According to r2SCAN, a platinum-on-cobalt substitution (Pt_{Co}) in Ta2CoSi2 (C2/m) (1 in 6) has an energy of substitution of 0.17 eV.